O vacancy in a-InGaZnO4, sample #8 (168 atoms), Fermi level at the CBM, relative to ½O2 by HSE06 (relaxed in HSE06) (remark: a learned potential made the glass; not checked against measurements; corrected for the glass's own relaxation) → E_f at the most stable site (q = +2) 2.21 eV